Formula; Symmetry; Functional; Remark; Lowest optical-branch frequency at the BZ center (negative for an imaginary mode) [cm⁻¹]
intermetallic LaNi2Ga; P63/mmc, No. 194; PET-OMat-S (machine-learned potential); -; 48.22
InAl4AsSb4; R3m, No. 160; DFT (PBEsol); -; 29.75
barium copper tin antimonide BaCuSnSb; Cmcm, No. 63; PET-MAD-S 1.6 (machine-learned potential); -; 51.57
intermetallic HfNi8; I4/mmm, No. 139; DFT (PBEsol); -; 130.3
lithium osmium oxide Li3OsO4; C2/m, No. 12; DFT (PBEsol); not the ground state; 198.8
ordered Cd0.8Zn0.2O; R3m, No. 160; DFT (PBEsol); -; 27.04
ZrTiNi2Ge2; R3m; MACE-MPA-0 (machine-learned potential); -; 111.8
platinum gold antimonide Pt3AuSb8; R-3, No. 148; DFT (PBEsol); -; 61.05
Zn2GeTe4; I-42m, No. 121; PET-OMAD-S (machine-learned potential); -; 53.62
intermetallic Ni2Ag2In5Bi; P3m1, No. 156; DFT (PBEsol); -; 37.88
LaPdGe2Si; I4mm, No. 107; PET-OMAD-S (machine-learned potential); -; 82.15
intermetallic CoPt5; P4/mmm, No. 123; SevenNet-0 (machine-learned potential); -; 34.65
Sc2CF2; P-3m1; rVV10; -; 178.7
LaY2Ni4Zn2; C2/m; SevenNet-0 (machine-learned potential); -; 46.06
lanthanum yttrium antimonide LaY5Sb6; C2/m, No. 12; DFT (PBEsol); -; 68.55
intermetallic Mn5ZnGa2; I4/mmm, No. 139; MACE-MPA-0 (machine-learned potential); -; 121.6